Computed values

| crystal | symmetry | system | experiment | theory | remark | work function [eV] |
|---|---|---|---|---|---|---|
| WSi2 | I4/mmm | (110) surface, axes: 3.2 × 3.2 × 7.9 Å | WSi2 (I4/mmm): work function = 4.7 eV (300 K) | RPBE//rev-vdW-DF2 | not checked against measurements | 4.2 |
| pseudomorphic molybdenum monolayer on ruthenium (0001) | - | - | - | RPBE | the added element's arrangement is assumed | 4.8 |
| S/Ir(111) at 0.25 ML coverage | - | - | - | r2SCAN+rVV10 | the added element's arrangement is assumed | 5.2 |
| ZrAl3 | I4/mmm | (103) surface, outer planes as cut: Al/Zr/Al/Zr at depths of 0.0/0.4/0.8/1.3 Å, axes: 4.0 × 4.0 × 17.3 Å | ZrAl3 (phase not stated): work function = 3.31 eV (1400 K, approximate) | r2SCAN+rVV10//rev-vdW-DF2 | not checked against measurements | 4.0 |
| rhodium | Fm-3m, #225 | (3 -1 1) facet, unreconstructed, vicinal to (100) | - | RPBE on rescaled PBEsol geometries | not checked against measurements | 4.6 |
| Cu | Fm-3m | (132) surface, unreconstructed, vicinal to (111) | Cu (Fm-3m): work function = 4.4 eV (clean surface) | PBEsol | not checked against measurements | 4.5 |
| pseudomorphic tungsten monolayer on molybdenum (110) | - | - | - | r2SCAN+rVV10 | the added element's arrangement is assumed | 5.0 |
| niobium trialuminide | I4/mmm, #139 | (112) slab, axes: 3.8 × 3.8 × 8.6 Å | - | r2SCAN+rVV10//rev-vdW-DF2 | not checked against measurements | 4.4 |